Kr [Fm-3m, No. 225] by LDA (VWN) (remark: doubtful: it includes the strain energy of another functional's geometry) -> energy with respect to the hexagonal close-packed structure -4.11 meV/atom